Computed values

formula & case & functional & remark & harmonic frequency ω [cm-1] \\
\hline
α-cristobalite SiO$_2$(101) surface with 4.9 single silanol groups per nm² & band of the bend of OH bonded to Hf and Si (one mode per cell) at the reacting site before the step O-HfCl3* + tBuOH → O-HfCl2(OtBu)* + HCl (earlier: HfCl4 binds at O-H and loses Cl as HCl), 1.6 nm² surface cell & GGA-PBEsol & such values missed their lab check in r2SCAN+rVV10 & 1143 \\